Within PBEsol, La2Sn5 (space group Cmmm) (at the r2SCAN equilibrium geometry, lattice constants ordered a < c < b) is found to have a (ρ₀λ)_a, constant mean free path of 21.1 ×10⁻¹⁶ Ω m², a ρ₀λ product along b (constant mean free path approximation) of 40.6 ×10⁻¹⁶ Ω m², a (ρ₀λ)_c, constant mean free path of 23.0 ×10⁻¹⁶ Ω m² and a ρ_0λ from the directionally averaged conductivity in the constant-mean-free-path approximation of 26.0 ×10⁻¹⁶ Ω m².
the third transition state in the aqueous cleavage of the Ge-Ge bond of GeH(OH)2-GeH3 (a cluster model of germanium) by HF2⁻ (3 further explicit waters, etchant at 1 mol/L, associative path; at this point: 2 H transfers) was studied in B3LYP-D4/C-PCM, where its Ge(central)–Ge(leaving) bond length equals 4.229 Å and its absolute value of the imaginary frequency equals 1029 cm-1.
Within harmonic transition-state theory on RPBE//rev-vdW-DF2, the reaction IrF4* → IrF3* + F* on Al/Ir-terminated IrAl(110) (remark: the saddle has no imaginary mode on a rigid slab; further bonds break past the saddle) is found to have a log10(k_1/s⁻¹), forward step, T = 200 °C of 7.9, a log10(k_1/s⁻¹), forward step, T = 300 °C of 9.0, a log10(k_1/s⁻¹), forward step, T = 400 °C of 9.8 and a log10(k_rev/s⁻¹) at 300 °C, per site at unit coverages of 3.2.
polar orthorhombic (Pca21) HfO2 with Mn on 6.25% of the cation sites and compensating vacancies on 3.12% of the O sites (stress-free, one quasi-random Hf30Mn2O62 cell) was studied in r2SCAN+rVV10, where its mean BEC of Mn equals 2.44 e, its mean BEC of Hf equals 5.16 e and its mean BEC of O equals -2.57 e.
Within HSE06 ΔSCF on r2SCAN+rVV10 geometries, a Hf atom (in Cl3Hf; bonded to 3 Cl, and to Si of the surface) of the adsorbed product of the step Si-H* + HfCl4 → Si-HfCl3* + HCl on Si(100)-(2×1):H with H–Si–Si–H dimers (θ = 0.85 nm⁻²) (remark: its lab check passed, but had no case like this; its calibration, in a metal, may not carry over; the product may have lower forms; less sure, as electrons probably drifted into a level that the hole pulls down; less sure for a transition metal in a compound) is found to have a BE(Hf 4f7/2) relative to E_vac of the surface prior to adsorption (single-line experimental calibration) of 21.65 eV.
Within TASK, a Si dangling bond (backed by two Si and one O) with P in place of the Si near the interface of La-doped HfO2/SiO2 on Si(001) (0.4 Å deep in Si, interface 4, bottom Si(001)/SiO2 interface) (remark: one site in one model; one charge is only metastable; the same calculation in HSE06 missed its lab check) is found to have a (0/-2) charge transition level above the Si VBM of 1.54 eV.
F_O in HZO (HfZrO4) (space group Pc) (polar orthorhombic phase, Hf and Zr in alternate (001) planes, charge 0, spin 1/2, on the O site with 1 Hf and 2 Zr at a mean 2.11 Å, about C1 symmetry, nucleus: Hf with 7 O at 2.05 to 2.25 Å, 3.25 Å from the atom with the most spin) was studied in r2SCAN on HSE06 geometries (remark: hardly checked against measurements for such a metal; the isotropic part lacks core polarization), where its isotropic hyperfine coupling constant of ¹⁷⁷Hf equals -12.8 MHz and its axial hyperfine constant b of hafnium-177 with A∥ = a + 2b equals 2.37 MHz.
Within r2SCAN+rVV10, the reaction Ru(tmm)(CO)3 → Ru(tmm)(CO)2* + CO (Ru(tmm)(CO)3 = tricarbonyl(trimethylenemethane)ruthenium) at a full inhibitor layer of acetylacetone (enol) (bound by Hacac + NH2* → C5H7O2* + NH3; 3.4 per nm²), less one molecule per cell, on amorphous Si3N4 with 4.3 NH2 and 4.3 NH per 100 Å² of surface (1.16 nm² of surface per supercell) (remark: not checked against measurements; its edge-sharing tetrahedra may be unusually reactive; one patch of a glass that a learned potential made; the slab has a lower form) is found to have a reaction energy before product desorption, relative to the separated reactants of 1.22 eV and a reaction energy to the fully separated products, referenced to the separated reactants of 1.42 eV.
A Si atom (bonded to 3 O at 1.60 to 1.64 Å and 1 Si at 2.42 Å; 1.3 Å from the defect's centre; 3.5 Å into the amorphous SiO2 from the interface) at an O vacancy (charge 0; 3.3 Å into the amorphous SiO2 from the interface) in a stack of orthorhombic Hf0.5Zr0.5O2(100) on amorphous SiO2 was studied in HSE06 (remark: one small model of the interface; the alloy is an ordered stand-in), where its IAO partial charge on Si in the ground state equals 1.42 e.
gaseous SnH3(NiPr2) (name: (diisopropylamido)trihydridotin) was studied in ωB97M-V//ωB97X-D3(BJ) (remark: not checked against measurements; the ion is at best metastable), where its AEA equals -0.29 eV and its anion vertical electron detachment energy (VEDE) equals 1.24 eV.
a free-standing (011) slab of polar orthorhombic (Pca21) ZrO2 with 8 cation layers (polar c axis, 38 Å² surface cell with 2 H2O adsorbed per face and 1 H⁺ moved from the P+ face to the P− face) was studied in LDA on r2SCAN+rVV10 geometries (remark: not checked against measurements), where its surface energy σ (mean of both faces, relative to the crystal and free H2O at 0 K) equals 0.15 J/m^2, its E_rel w.r.t. monoclinic P21/c bulk and H2O(g) at 0 K equals 84.4 meV per cation and its energy of the parent bulk crystal relative to the bulk monoclinic (P21/c) phase equals 40.1 meV per cation.
dissociative ionization of gaseous Mo(C6H6)(CO) to Mo(C6H6)⁺ + CO + 2e⁻ by electron impact was studied in ωB97M-V//ωB97X-D3(BJ) (remark: not checked against measurements; far from the other functionals), where its thermodynamic threshold energy at 0 K equals 7.69 eV.
Within transition-state theory on r2SCAN+rVV10, MoCl5 adsorbed on a full inhibitor layer of acetylacetone (enol) (bound by Hacac → C5H7O2* + ½ H2; 3.3 per nm²) on bare Mo(110) slab (1.54 nm² of surface per supercell) (remark: not checked against measurements; each molecule is taken to wait as the bound ion; the adsorbed precursor is ionized, so this holds only at about one per cell; with estimated vibrations) is found to have an Arrhenius desorption activation energy of the intact molecule at 400 °C of 1.78 eV, a base-10 logarithm of the Arrhenius A factor for non-dissociative desorption in s⁻¹ at 400 °C of 16.8, a base-10 logarithm of the rate constant for desorption of the intact molecule in s⁻¹ at 250 °C of -0.3, a base-10 logarithm of the rate constant for desorption of the intact molecule in s⁻¹ at 400 °C of 3.5 and a base-10 logarithm of the rate constant for desorption of the intact molecule in s⁻¹ at 550 °C of 5.9.
The band of the antisymmetric Al-N stretch of NH bonded to three Al (mixed with the skeletal bend at NH bonded to three Al; skeletal bend at Al bonded to four N; 9 modes per cell) on NH2/H-terminated AlN(10-10) (one NH2 on each surface Al, one H on each surface N) (computational cell 0.9 nm² in area) was studied in r2SCAN+rVV10, where its lowest harmonic frequency in the band equals 649 cm-1 and its harmonic vibrational frequency of the band's highest mode equals 684 cm-1.
Within r2SCAN-D4/SMD//B3LYP-D4 with no outer waters, the displacement of one H2O from [Pd(H2O)4]²⁺(aq) by C3H3N2⁻(aq) to form [Pd(C3H4N2)(OH)(H2O)2]⁺(aq) (ligand, in any protonation state: imidazole) (remark: the same calculation in ωB97M-V/SMD missed its lab check; the method's mean absolute error on like measurements is 8.8 log units) is found to have a log10 of the stability constant at 25 °C of 33.8.
Within transition-state theory on optB88-vdW//r2SCAN+rVV10, the reaction AcOH → OAc* + H* (by O-H scission; AcOH = acetic acid) on Cu2O(100) with 5.6 bridging OH/nm² (model of native copper oxide) (lateral cell area 1.43 nm², under 10 Pa of gas) (remark: r2SCAN+rVV10 missed its lab check on sticking probabilities; with estimated vibrations) is found to have a log k (base 10, k in s⁻¹) for the surface reaction from the adsorbed state at 250 °C of 8.1.
The reaction Si-H + H2O → Si-OH + H2 of one molecule with one Si-H bond in Si-rich hydrogenated amorphous silicon nitride (a-SiN:H, 13 at.% H, Si52N56H16 supercell) (at one 1.49 Å bond picked for a low transition state and for a low product, with the attacked Si bonded to 2 H and 2 N, and the leaving H to 1 Si) was studied in r2SCAN+rVV10 (remark: not checked against measurements; the glass is a bond-switching model), where its energy of the unreacted molecule adjacent to the bond vs. the isolated molecule and guest-free glass equals -0.52 eV.
The reaction MoCl5 → MoCl4* + Cl* at a full inhibitor layer of methanethiol (bound by MeSH + OH* → CH3S* + H2O; 4.5 per nm²) on non-crystalline Al2O3 with 7.2 surface OH groups per square nanometer (1.11 nm² of surface per supercell) was studied in optB88-vdW//r2SCAN+rVV10 (remark: not checked against measurements; in the adsorbed product the ligand only bridges to the surface; one patch of a glass that a learned potential made; the slab has a lower form), where its reaction energy before product desorption, relative to the separated reactants equals 0.40 eV.
An F atom (bonded to Mo, and to Co of the surface; one of 3 alike) of intact adsorbed MoF6 on Co(0001) (clean surface) (θ = 1.19 nm⁻²) was studied in r2SCAN+rVV10 (remark: at best metastable, as a reacted form is lower), where its r(F-Mo) equals 1.97 Å, its F–Co bond length to the surface equals 2.03 Å and its Δz above the uppermost heavy atom of the adsorbate-free surface equals 2.1 Å.
F on O's site in amorphous In-Ga-Zn oxide (In:Ga:Zn = 1:1:2) (at an O site originally bonded to Ga at 1.84 Å, Ga at 1.88 Å, Zn at 1.97 Å, Fermi level at the conduction band minimum, against ½F2 and ½O2) was studied in HSE06 (relaxed in HSE06) (remark: a learned potential made the glass; not checked against measurements; one site in one model), where its formation energy of the defect in the -1 charge state equals 0.99 eV.
Within PBEsol (partly with r2SCAN force constants) + T-matrix and Boltzmann transport, Cl_O in cubic indium(III) oxide (charge state +1, free-carrier scattering neglected, defect concentration 1 × 10²⁰ cm⁻³) (remark: the same calculation in r2SCAN missed its lab check on dopants that give free carriers; the defect's scattering is probably a little low) is found to have a relative decrease in lattice thermal conductivity κ_L at 300 K of 10 % and an increase in thermal resistivity at 300 K of 9.1 m K/kW.
N in place of one Ti atom 2.8 Å below the Si/Ti-terminated C54-TiSi2(131) surface (axes a < b < c, N relaxes off the site) was studied in RPBE on rescaled rev-vdW-DF2 geometries (remark: the same calculation in rev-vdW-DF2 missed its lab check on pure metals), where its E_form(N_Ti) with respect to NH3(g) − 3/2 H2(g) and solid Ti equals 4.25 eV and its E_seg (vs. equivalent site 4.6 Å deep, negative when this site is preferred) equals -0.35 eV.
the isolated neutral Ar–Au diatomic system (spin-polarized (unrestricted), lowest state found) was studied in scalar-relativistic r2SCAN, where its net unpaired electron count at an internuclear distance of 0.7 Å equals 1, its net unpaired electron count at an internuclear distance of 0.8 Å equals 1, its net unpaired electron count at an internuclear distance of 0.9 Å equals 1, its net unpaired electron count at an internuclear distance of 1 Å equals 1, its net unpaired electron count at an internuclear distance of 1.1 Å equals 1 and its net unpaired electron count at an internuclear distance of 1.2 Å equals 1.
An H atom (neighbours Zn at 1.74 Å (which has 3 O), In at 1.94 Å (4 O), In at 2.41 Å (4 O); nearest O at 2.76 and 2.91 Å) at an O vacancy holding one H (charge +1; as H on metal; the missing O was bonded to 3 In and 1 Zn; nearest metals Zn at 1.9 Å, In at 2.1 Å, In at 2.5 Å, In at 2.6 Å and Zn at 3.5 Å) in amorphous InGaZnO_x (In/Ga/Zn molar ratio 2/1/1) was studied in LAK on r2SCAN geometries (remark: such values missed their lab check, which had only other elements; a learned potential made the glass), where its C_Q(²H) equals 0.036 MHz and its electric field gradient asymmetry parameter equals 0.63.